Crystal & Case & Theory & Remark & Result \\
\hline
fcc Rh bicrystal with an asymmetric 52.2° Σ75 boundary (3 -4 0)∥(2 -11 10) and interstitial O at the boundary & site no. 2 of 164 in order of increasing energy from a machine-learning potential, 0.92 solutes per nm² & r²SCAN & not checked against measurements; the solute changed the boundary's structure & segregation energy vs. lowest-energy bulk site in Rh (E_seg < 0: bound) -1.70 eV \\
amorphous SiO2 with 4.1 F per nm² & etch step (*O)SiF3 + HCl(g) → *OH + SiClF3(g) (HCl breaking the last Si-O back bond; once the site has reacted with 1 HF), at the Si that starts bonded to F at 1.56, F at 1.57, F at 1.57 and O at 1.61 Å, whose 1.61 Å bond breaks, 1.45 nm² cell & rev-vdW-DF2//r²SCAN+rVV10 & r2SCAN+rVV10 missed its lab check on barriers; one patch of a glass that a learned potential made; one site of one small amorphous model; the surface is metastable, as it has a lower form & forward barrier from the adsorbed state 1.21 eV; saddle-point energy relative to the separated-reactant asymptote 1.05 eV; reverse barrier from the adsorbed products 1.15 eV \\